Computed values

HfO2, recoiling Hf atom, monoclinic baddeleyite structure, axes a < b < c, β = 99°, bonded to 7 O, 192-atom cell at 0 K by r2SCAN molecular dynamics (remark: this method missed its lab check in oxides; may be off, as a trajectory didn't conserve energy well; the damage lies in a narrow window, as a stronger kick left none) => minimum E_d over 12 tried directions, any surviving damage 11.4 eV